| Crystal | Symmetry | Method | Saturation magnetisation μ_0M_s [T] | Spin polarization of the density of states at the Fermi level [%] | lab value |
|---|---|---|---|---|---|
| LiPd7 | No. 225 | DFT (r2SCAN) | 0.16 | -21 | - |
| Fe3Co5 | R-3m | DFT (r2SCAN) | 2.34 | -65 | - |
| Sc2FeRuRh4B2 | No. 127 | DFT (r2SCAN) | 0.39 | 60 | Sc2FeRuRh4B2 (phase not stated): saturation moment per atom = 0.31 μB (4 K, at 2 T) |
| U2Fe12P7 | No. 174 | DFT (r2SCAN) | 0.15 | 70 | - |